| Crystal | Case | Functional | Remark | Result |
|---|---|---|---|---|
| gaseous Se(NiPr2) | name: (diisopropylamido)selenium | ωB97M-V//ωB97X-D3(BJ) | not checked against measurements | adiabatic ionization energy 7.35 eV |
| gaseous BH2(NiPr2) | name: (diisopropylamino)borane | PBE0-D3(BJ)//ωB97X-D3(BJ) | not checked against measurements | adiabatic ionization energy 8.44 eV |
| gaseous SbH2(NHtBu) | name: (tert-butylamido)dihydridoantimony | r2SCAN-D4//ωB97X-D3(BJ) | not checked against measurements; the ion is at best metastable | adiabatic ionization energy 7.52 eV; adiabatic electron affinity -0.09 eV; anion vertical detachment energy 0.97 eV |